one H2 molecule on free-standing graphene with a single C vacancy
functional: rev-vdW-DF2 on r2SCAN+rVV10 geometries
remark: r2SCAN+rVV10 missed its lab check on the few such cases measured; one such state, which may not be the lowest
energy relative to the free gas (dissociated and chemisorbed): -2.92 eV